First-principles data

Task: estimate the r2SCAN with HSE06 band edges result for a N_{O} center in CaSc2O4 [Cmcm] (site at 0 0 0, multiplicity 4, Wyckoff letter a) (remark: further charges may be stable).
Answer: (0/-) defect level above the top of the valence band 1.80 eV and (0/-) defect level below the bottom of the conduction band 2.68 eV

Q: What does r2SCAN with HSE06 band edges give for a Ba_{Rb} center in RbNa2TmF6 [R3] (remark: further charges may be stable; 4f levels left out)?
A: The (+/0) defect level above the top of the valence band is 7.29 eV and the (+/0) defect level below the bottom of the conduction band is 1.24 eV.